Computed values

In₂CrF₄ in C2/m, #12 | r2SCAN+U | density 4.30 g cm⁻³ | signed distance to the hull of all other phases (positive above) 94 meV/atom
CaLuRh2In2 in P21/m | r2SCAN | density 8.56 g cm⁻³ | signed distance to the hull of all other phases (positive above) 61 meV/atom | atomization energy per atom 4.40 eV per atom | electronic density of states at the Fermi level N(E_F) 0.50 per eV per atom
Cr3Si-type Mo₃Os | PBE | density 12.77 g cm⁻³ | signed distance to the hull of all other phases (positive above) 24 meV/atom | atomization energy per atom 6.83 eV per atom | electronic density of states at the Fermi level N(E_F) 0.98 per eV per atom [observed: density = 13.1 g/cm³ (approximate)]
RaMg2FeH8 in P-3m1 | HSE06 | theoretical bandgap 3.42 eV
Cm₂Au₂In in P4/mbm, #127 | r2SCAN | formation energy -0.78 eV per atom
FeNiPt₂ in P4/mmm, #123 | PBE with spin-orbit coupling in second variation | MCA constant K from DFT-PBE 2.76 MJ/m³ | magnetocrystalline anisotropy energy per magnetic atom (PBE) 0.467 meV | orbital part of the moment on the most strongly magnetic atom with the Perdew-Burke-Ernzerhof functional 0.071 Bohr magnetons
IrGe in P63/mmc | r2SCAN | shear modulus of elasticity 77 GPa | Young's modulus of elasticity 206 GPa
RbPbLu₄Te₄ in R3̄m, #166 | r2SCAN | cell volume per atom 31.4 Å³/atom
EuNbO3 in Imma | r2SCAN (remark: the magnetic order is undecided) | largest atom-resolved magnetic moment 6.72 Bohr magnetons | μ_0M 1.23 T | absolute DOS spin polarization at E_F 7 % | FM stabilisation energy against the most favourable competing order 2 meV per magnetic atom
CoTaTe₂ in P3m1, #156 | r2SCAN+rVV10 | magnetic moment 0.00 μB per atom
SrCrO2 in Cmcm | r2SCAN+U | theoretical bandgap 2.03 eV
SrBiF5 in P63/mmc | PBE | cell volume per atom 14.9 Å³/atom